Simulation summary

Within revPBE, FeAsO3 (R3m) (remark: not the ground state) is found to have a largest on-site spin moment of 3.879 Bohr magnetons.